First-principles data

With RPBE, we obtain for MoSi₂ (C11b) (211) twin boundary with Co on Mo sites (area per solute atom of 0.85 nm²) (remark: not checked against measurements) a ΔE_seg for the lowest-energy segregation site, bulk MoSi₂ substitutional reference (negative = attractive) of -0.88 eV.